Computed values

Formula  Symmetry  Case  Method  Remark  Result
ordered AgBr0.25Cl0.75  #221  -  DFT-HSE06  -  magnetic moment per atom 0.00 Bohr magnetons per atom
Y4BCF  #166  -  r²SCAN, from the Fermi surface  -  average plasma frequency 1.75 eV
Zr4Ti3GeO16  P1  -  DFT-r2SCAN  -  cell volume per atom 10.8 A^3/atom
YbCu4Cd  #216  -  isotropic Eliashberg theory in PBEsol  -  superconducting transition temperature from isotropic Eliashberg theory 0.0 K
3R-Ta2CS2  -  -  DFT-r2SCAN  -  width of the hyperbolic energy window 0.00 eV; C* value in CIELAB colour space 7; lightness index L* 69; color coordinate a* -5; b* value 5; lowest principal plasma energy 1.87 eV
RbCuO  #62  -  DFT-HSE06  -  calculated Eg 2.49 eV
LaTh3C3N  #221  -  DFT-PBEsol  -  ω_log 19.8 meV; λL (clean limit) 104 nm; ξ_clean 113 nm; Fermi-surface variation of the superconducting energy gap Δ 58 %; λep⟨(ħω)²⟩ 350 meV²
Li3Sn  #225  wavelength: 800, thickness: 10  DFT-PBEsol  -  lowest principal plasma energy 5.84 eV; plasma frequency anisotropy ωp,mid/ωp,max along the principal axes 1; spectral width of the transparent region above the lowest plasmon frequency 0.58 eV; reflectance (800 nm) 89 %; negative of the ratio of the real to the imaginary part of the permittivity at 800 nm 5.44; lightness index L* 46
ZrIBr  #11  -  DFT-HSE06  -  calculated smallest direct band-gap energy Eg,dir 0.71 eV
LaPd2In  #194  -  DFT-r2SCAN  -  room-temperature resistivity 20.1 micro-ohm cm
Rb2Li2HfSe4  C222  temperature: 300  Boltzmann equation in r²SCAN  -  r2SCAN direction-averaged lattice thermal conductivity κL at 300 K 0.46 W/(m·K)
KBiTi2O6  R3  -  DFT-HSE06  without LO-TO splitting  top zone-centre optical mode 850 1/cm